Computed values

formula; symmetry; case; method; ΔH_sol(Yb) [eV]; heat of solution of ytterbium at its solubility limit [eV]; change in supercell volume due to one Yb atom [Å3]
TaNb₂W₂; No. 63; Yb as a dilute alloying solute; r2SCAN; 2.15; 2.15; 7.0